First-principles data

When one S atom on free-standing monolayer h-BN with a four-atom hole (one N and its three neighbours) whose 6 rim atoms are replaced by O is calculated with rev-vdW-DF2 on r2SCAN+rVV10 geometries (remark: barely checked against measurements), the binding energy E_b at the lowest-energy site (with respect to the isolated atom, positive for binding) is 0.24 eV and the change in adsorption energy from the pristine sheet to the deepest site, negative if more strongly bound is 0.73 eV.
We ran HSE06 + transition-state theory with a kT/h prefactor on a Si dangling bond (backed by three Si) near the interface of SiO2 on Si0.75Ge0.25(001) strained to Si (0.8 Å into the Si0.75Ge0.25 from interface 2, total charge 0, reaction: Si-F → bare Si + F in a nearby bond) (remark: one path at one site in one model; the bonds that change differ from those named; not checked against measurements) and found that its log10 of the forward rate in s⁻¹ at 125 °C is -19.5 and its log10 of the forward rate in s⁻¹ at 400 °C is -6.0.
When an O atom (bonded to 4 Ga at 1.87 to 2.22 Å) in non-crystalline Ga2O3 (non-defective cell, melt-quench realization 8) is calculated with LAK on r2SCAN geometries (remark: such values missed their lab check; a learned potential made the glass), the C_Q(¹⁷O) is 3.97 MHz.
When an H atom (neighbours Zn at 1.74 Å (which has 4 O), In at 2.15 Å (4 O), In at 2.21 Å (4 O); nearest O at 2.53 and 2.56 Å) at an O vacancy holding one H (charge +1; as H on metal; the missing O was bonded to 4 In and 1 Zn; nearest metals Zn at 2.1 Å, In at 2.3 Å, In at 2.3 Å, In at 2.5 Å and In at 2.7 Å) in amorphous In-Zn-O with In:Zn = 2:1 is calculated with HSE06 on r2SCAN geometries (remark: such values missed their lab check, which had only other elements; a learned potential made the glass), the quadrupolar coupling C_Q(²H) is 0.023 MHz and the asymmetry parameter of the nuclear quadrupole interaction is 0.61.
We ran DFT (r2SCAN) on a Zn atom (bonded to 4 O; 3.94 Å from the defect) at interstitial H (charge +1; as a hydroxyl; nearest metals In at 2.6 Å, In at 2.6 Å, In at 2.8 Å, Zn at 2.9 Å and Zn at 3.1 Å) in amorphous In-Zn-O with In:Zn = 1:1 (remark: such values missed their lab check; a learned potential made the glass) and found that its electric quadrupole interaction constant C_Q(⁶⁷Zn) is 31.6 MHz and its asymmetry parameter of the nuclear quadrupole interaction is 0.48.
When an O atom (bonded to 1 In, 1 Ga and 2 Zn; 3.15 Å from the defect) at an O vacancy (charge 0; the missing O was bonded to 1 In and 2 Ga; nearest metals Ga at 1.5 Å, Ga at 1.8 Å, In at 2.9 Å, In at 2.9 Å and Zn at 3.2 Å) in amorphous In-Ga-Zn oxide (In:Ga:Zn = 1:2:1) is calculated with HSE06 on r2SCAN geometries (remark: such values missed their lab check; a learned potential made the glass), the C_Q(¹⁷O) is -2.24 MHz.
We ran r2SCAN ΔSCF on r2SCAN+rVV10 geometries on an N atom (in C9H24HfN3; bonded to 2 C and Hf, and to Mo of the surface) of reacted Hf(NEtMe)4 (split into C9H24HfN3 (on Mo and O) and C3H8N (on Mo)) on (110) surface of molybdenum with a 2×1 superstructure of oxygen in threefold hollows at half-monolayer coverage (areal coverage of 0.55 per square nanometer) (remark: its lab check passed, but had no case like this; other products may be lower) and found that its N 1s binding energy (referenced to the Fermi level, calibrated to one measured line) is 398.07 eV.
When an extra Sr atom in amorphous SiBCN with 8% H (charge 0, mean over cells' lowest sites) is calculated with DFT (r2SCAN) (remark: the glass is a bond-switching model; the guest binds to a flaw of the glass in some cells), the N↑ − N↓ is 0.0 μB.
When a C atom (in C4H10AlO; bonded to 3 H and Al) of the adsorbed product of the step AlMe2(OiPr) → AlMe(OiPr)* + Me* on Al(111) (clean surface) (areal coverage of 0.91 per square nanometer) is calculated with r2SCAN on r2SCAN+rVV10 geometries (remark: the product may have lower forms), the atoms-in-molecules (AIM) charge on C in the ground state is -0.73 e.
We ran PBE0-D3(BJ)//ωB97X-D3(BJ) on the gas-phase ion-pair formation e⁻ + MnCp(CO)2(OH2) → MnCp(CO)(OH2)⁻ (as loosely held pieces) + CO⁺ + e⁻ (remark: not checked against measurements; the double hybrid and the other functionals disagree) and found that its thermochemical threshold E_th(0 K) is 14.37 eV.
When a platinum-on-silicon substitution (Pt_Si) in rhodium monosilicide in Pnma (chemical-potential range limited by precipitation of the pure elements or by vacancies forming spontaneously, without other compounds as competing phases) is calculated with DFT (r2SCAN) (remark: not checked against measurements), the solution energy of Pt under Rh-rich conditions, relative to bulk Pt is 1.35 eV and the solution energy of Pt under Si-rich conditions, relative to bulk Pt is 3.05 eV.
When GaN:Li,Ti (12.5 and 25 cat%, respectively), layered hexagonal structure with the layers fixed flat (fully relaxed, single Ga30Ti12Li6N48 SQS) is calculated with r2SCAN+rVV10, the volume per cation site is 22.00 Å^3 and the lattice parameter ratio c/a is 1.331.
We ran r2SCAN+rVV10 on the reaction GeH3SiH3(g) + H* → GeH3* + SiH4(g) (exchange with a surface group; the molecule's Ge atom gives one of its own H atoms to the leaving group, and takes the surface's) at a surface Si atom on H-passivated Si(001)-2×1 (simulation cell of area 2.36 nm²) (remark: its k-points omit Γ, so the gap may be too wide) and found that its highest occupied level of the slab relative to the vacuum level before the reaction is -5.38 eV, its slab LUMO energy relative to vacuum before the reaction step is -3.40 eV, its E_HOMO (slab, vs. vacuum, after reaction, any gas product removed) is -5.39 eV and its E_LUMO of the reacted slab vs. vacuum (any gas-phase product removed) is -3.41 eV.
We ran a collision-limit estimate on ωB97M-V//PBE0-D3(BJ) on the gas-phase reaction Cu(iPr-amd)2 → Cu(iPr-amd) + iPr-amd (iPr-amd: N,N'-diisopropylacetamidinato) (remark: not checked against measurements) and found that its log₁₀ of the upper-bound high-pressure-limit rate coefficient in s⁻¹ at 400 °C is 0.6.
When a Zn atom (neighbours O at 1.91, 1.93, 1.96 and 2.15 Å; nearest metal Zn at 3.05 Å) in amorphous In-Zn oxide (In:Zn = 5:1) (defect-free, quenched sample 6) is calculated with LAK ΔSCF on r2SCAN geometries (remark: not checked against measurements; a learned potential made the glass), the zinc 2p core-level binding energy minus its mean value in the film without defects is -0.19 eV.
When gaseous Pt(MeCp)HMe2⁺ (doublet, rearranged, cation of: hydridodimethyl(methylcyclopentadienyl)platinum) is calculated with ωB97X-D3(BJ), the shortest Pt–C distance is 2.041 Å and the shortest Pt–H distance is 2.028 Å.
When the gas-phase addition pathway from RuO4 + HF to RuO3(OH)F is calculated with r2SCAN-D4//ωB97X-D3(BJ) (remark: not checked against measurements), the Δ‡H at 298 K (singlet PES, referenced to separated reactants) is 82.1 kJ mol⁻¹.
When an O atom (bonded to 1 In, 1 Ga and 2 Zn; 3.19 Å from the defect) at an O vacancy holding one H (charge +1; as H on metal; the missing O was bonded to 2 In, 1 Ga and 1 Zn; nearest metals Ga at 1.7 Å, In at 2.2 Å, In at 2.5 Å, Zn at 2.5 Å and Ga at 3.2 Å) in amorphous In-Ga-Zn oxide (In:Ga:Zn = 2:1:3) is calculated with DFT (r2SCAN) (remark: not checked against measurements; a learned potential made the glass; without the cell's charged background, about 0.2 eV higher per unit of positive charge; with the core hole its sign may differ), the O 1s BE shift (initial state only) vs. mean O BE of the defect-free film is 0.28 eV and the initial-state O 1s core-level shift (CLS) from the same atom's binding energy in the pristine structure is 0.11 eV.
We ran r2SCAN with HSE06 band edges on a barium-on-strontium substitution (Ba_Sr) in Aurivillius-phase SBT in Cmc2_1 and found that its sole stable charge state is 0.00 e.
When SiHI2 on Si-terminated NbSi2(10-12) with 3.9 preadsorbed N(CH3)2 per nm² (A = 1.53 nm²) is calculated with r2SCAN+rVV10//rev-vdW-DF2 (remark: the same calculation in rev-vdW-DF2 missed its lab check on clean surfaces; the surface itself rearranges; a bond is so stretched that an adsorbate may be little more than its pieces; the layer rearranges into a higher form than its reference, and a lower one may exist; an adsorbed state may be short-lived), the E_form (ref. HI(g), SiH4(g), H2(g)) is -2.07 eV and the coverage-induced change in adsorption energy from the clean surface (positive if weaker) is 0.55 eV.
When the reaction of the HF2⁻ anion with SiF3–NHSi(CH3)3 (model compound for SiCN) that cleaves the Si–N linkage in water (extra explicit waters: 3, etchant: 1 M, mechanism: associative) is calculated with PBE0-D3(BJ)/SMD//B3LYP-D4 (remark: this method missed its lab check; the change with temperature is unreliable; ωB97M-V's Si-N barriers are far below those from measured etch rates), the log10(k_Eyring/s⁻¹) per bond at 80 °C with 1 mol/L etchant is 6.2.
We ran DFT (r2SCAN) on an O atom (bonded to 4 In; 3.28 Å from the defect) at an O vacancy holding one H (charge +1; as H on metal; the missing O was bonded to 3 In; nearest metals In at 2.1 Å, In at 2.2 Å, In at 2.3 Å, In at 3.1 Å and In at 3.2 Å) in non-crystalline In2O3 (remark: such values missed their lab check; a learned potential made the glass) and found that its C_Q(¹⁷O) is -2.69 MHz and its asymmetry parameter of the nuclear quadrupole interaction is 0.73.
We ran DFT (PBEsol) on polar Pca2₁ Hf0.5Zr0.5O2 containing Sc on 12.5% of cation sites together with compensating O-site vacancies on 3.12% of O sites ((111) film, +2% biaxial strain, Hf14Zr14Sc4O62 SQS cell, homogeneous polarization switching with polar and spacer layers interchanged) (remark: the same calculation in r2SCAN+rVV10 missed its lab check; the polar phase is strongly distorted; real films switch at far lower fields) and found that its E_c (intrinsic, max. path slope, forward) is 4.2 MV/cm and its E_c (intrinsic, max. path slope, backward) is 3.1 MV/cm.
We ran hybrid DFT (HSE06) on Ge on B's site in cubic BAs in F-43m (in its lowest form at each charge) (remark: a charge isn't stable at this strain; not checked against measurements) and found that its thermodynamic transition level ε(+1/0) relative to the valence band maximum at a hydrostatic volumetric strain of -1.5% is 1.817 eV, its thermodynamic transition level ε(+1/0) relative to the valence band maximum at a hydrostatic volumetric strain of +1.5% is 1.836 eV, its defect level E(+1/0) − E_v, (001) biaxial strain of -2% is 1.641 eV, its defect level E(+1/0) − E_v, (001) biaxial strain of +2% is 1.564 eV, its (+1/0) charge transition level above the VBM at -1% strain under uniaxial stress along [110] is 1.739 eV and its (+1/0) charge transition level above the VBM at +1% strain under uniaxial stress along [110] is 1.754 eV.